DFT results

Q: What does BLYP give for VNi (Pm-3m)?
A: The volume is 12.9 Å³ per atom.